## P on Si's site with added H near the interface of HfO2 on Si(001), 8.5 Å into the Si from interface 1, the upper (001) face of Si against HfO2
HSE06 results
remark: one site in one model; this method missed its lab check
P-31 A_iso for the atom with the most unpaired spin in the +1 charge state: 423.4 MHz

## V_P-F complex near the interface of Al2O3 on In-terminated InP(001), 2.0 Å into the InP from interface 1, the upper cation-terminated (001) face of InP against Al2O3
HSE06 results
remark: one site in one model; its depth differs with its charge; this method missed its lab check
P-31 A_iso for the atom with the most unpaired spin in the +1 charge state: 163.5 MHz